We ran r²SCAN+SOC on Ir_{Pt} (4-fold site) in Ca2Pt3PdAl4 in P-4m2 (sublattice concentration 1/12) and found that its density of states N(E) averaged over approximately E_F ± 0.4 eV is 0.453 states/eV per atom.
We ran OFR2 on neutral v_{Nb} (next to 1 C and 5 N) in TiNbCN in P4mm (supercell size: 32 atoms) and found that its density of states N(E) averaged over approximately E_F ± 0.4 eV is 0.360 states/eV per atom.
We ran MS-B86bl on ordered Ta0.75Nb0.25C in Fmm2 and found that its density of states N(E) averaged over approximately E_F ± 0.4 eV is 0.742 states/eV per atom.
When neutral N_{i} in Sr5Pd2Ag in Fmmm (supercell size: 32 atoms) is calculated with HISS, the density of states N(E) averaged over approximately E_F ± 0.4 eV is 0.459 states/eV per atom.